First-principles data

perovskite superlattice with CaTiO3 and CaHfO3 layered parallel to the (111) plane, 2 and 2 cation planes in turn, stress-free / HSE06 on r2SCAN+rVV10 geometries (remark: not checked against measurements) / ΔE vs. 0.5 CaTiO3 (perovskite) + 0.5 CaHfO3 (perovskite): 70.7 meV per formula unit